{"formula": "ordered In0.75Ga0.25S", "case": "isolated sheet", "xc": "GGA-PBE", "mixing energy relative to isostructural GaS and InS sheets [meV atom⁻¹]": 13.78}